Computed values

compound, symmetry, theory, result
orthorhombic CaCuO2, Pnma, r2SCAN+U, average atomic basin volume of calcium from Bader analysis 11.0 Å^3; average atomic basin volume of copper from Bader analysis 10.1 Å^3; average atomic basin volume of oxygen from Bader analysis 12.4 Å^3
hexagonal ScZrGa, P63/mmc, r²SCAN, average atomic basin volume of scandium from Bader analysis 12.3 Å^3; average atomic basin volume of zirconium from Bader analysis 20.3 Å^3; average atomic basin volume of gallium from Bader analysis 28.1 Å^3